First-principles data

## tetragonal TaZnGaAl (I-4m2)
HSE06 hybrid DFT results
lowest optical-branch frequency at the BZ center (negative for an imaginary mode): 114.1 1/cm

## Sn2Si3C4Ge (P3m1), +1% uniaxial strain along [11-20], other dimensions held
DFT (PBEsol) results
density of states within about 0.2 eV of the Fermi energy: 0.109 states/eV per atom
E_strain: 1.117 meV per atom
axial stress under uniaxial loading (tensile positive): 2.521 GPa

## Ti4SiC2As (P-6m2)
vdW-DF2 results
volume: 14.0 Å³ per atom

## trigonal ScSnTe3 (P-31m)
rVV10 results
remark: without LO-TO splitting
highest optical phonon frequency at Γ: 214 1/cm

## tetragonal BaAg2F8 (I422)
DFT (PBEsol) results
remark: without LO-TO splitting
highest optical phonon frequency at Γ: 581 1/cm

## monoclinic GaAl3As2Sb2 (Cm)
PET-OMAD-S (machine-learned potential) results
isotropic shear modulus μ (Hill approximation): 31.19 GPa
Young's modulus (Voigt–Reuss–Hill average): 78.88 GPa
polycrystalline Poisson's ratio ν (Hill average): 0.265
calculated Vickers hardness (empirical relation): 4.709 GPa
longitudinal wave velocity of the polycrystalline aggregate: 4.716 km s⁻¹
v_t (polycrystal): 2.668 km s⁻¹

## orthorhombic MgVO3 (Cmcm), +1.6% biaxial strain in (100), no Poisson relaxation
mTASK results
net magnetic moment μ: 0.20 μB/atom

## zinc silicate-III
r²SCAN+D3(BJ)-ATM results
average electronic part of the relative permittivity: 2.998
direction-averaged n(0): 1.731
experiment: Zn2SiO4 (willemite, R-3): refractive index = 1.69 (at 589 nm, single value)

## tetragonal InY2Ag (P4/mmm)
PET-MAD-S 1.6 (machine-learned potential) results
volume: 25.3 Å³ per atom

## trigonal KNaTeBr6 (P312)
PET-OMAD-S (machine-learned potential) results
volume: 35.9 Å³ per atom

## tetrataenite (NiFe), uniaxial [100] strain of -3%
MACE-MPA-0 (machine-learned potential) results
remark: without LO-TO splitting
highest optical phonon frequency at Γ: 261 1/cm

## cubic CaAg2In (Fm-3m), using the YAg2In cell parameters
HISS results
remark: doubtful
average v_F: 9.642 10⁵ m/s

## rhombohedral CdZnAl4O8 (R3m)
DFT (PBEsol) results
ΔH_f: -2.48 eV/atom

## trigonal SrCa2O3 (P-3m1)
r2SCAN meta-GGA results
lowest optical-branch frequency at the BZ center (negative for an imaginary mode): 121.3 1/cm
isotropic average of the lattice thermal conductivity tensor at 300 K: 9.745 W/m·K
300 K lattice thermal conductivity (LTC) transverse to the c axis: 10.34 W/m·K
lattice thermal conductivity in the c direction at 300 K: 8.556 W/m·K
mean κ_lat of the monoisotopic crystal at T = 300 K: 9.840 W/m·K

## Ni2GeO4 (Fd-3m), at 12 GPa
PET-OMat-S (machine-learned potential) results
lowest optical-branch frequency at the BZ center (negative for an imaginary mode): 160.4 1/cm

## vacancy-ordered double perovskite cesium hafnium bromide (Fm-3m)
HSE06+BSE results
E_B of the lowest-lying direct exciton: 1.295 eV
lowest bright exciton energy: 3.540 eV
refractive index at 589 nm including excitonic effects: 2.077

## cubic BaRaCaSO6 (F-43m)
PBEsol+D3(BJ) results
polycrystalline Poisson's ratio ν (Hill average): 0.261
longitudinal wave velocity of the polycrystalline aggregate: 5.890 km s⁻¹
v_t (polycrystal): 3.349 km s⁻¹
Θ_D (elastic): 475.1 K

## ZnO (F-43m), +3% uniaxial strain along [001]
DFT (PBEsol) results
E_strain: 1.769 meV per atom
axial stress under uniaxial loading (tensile positive): 1.833 GPa

## monoclinic TiMoS3Se (Cm)
optB88-vdW results
remark: doubtful: it includes the strain energy of another functional's geometry
ΔH_f: -1.12 eV/atom

## ZnSiN2 (R3m), +2.25% shear strain between [1-100] and [0001]
HSE06 hybrid DFT results
theoretical E_gap: 2.02 eV

## tetragonal Ag2ZnSiTe4 (I-42m)
HSE06 hybrid DFT results
volume: 30.2 Å³ per atom

## tetragonal CeFeGe3 (I4mm), under an applied pressure of 2.5 GPa
PET-OMat-S (machine-learned potential) results
volume: 17.9 Å³ per atom

## tetragonal AuCu6Zn (P4/mmm), using the NiCu6Zn cell parameters
HSE06 hybrid DFT results
density of states within about 0.2 eV of the Fermi energy: 0.188 states/eV per atom

## tetragonal Au2ZnGeTe4 (I-4)
HISS+SOC results
volume: 29.3 Å³ per atom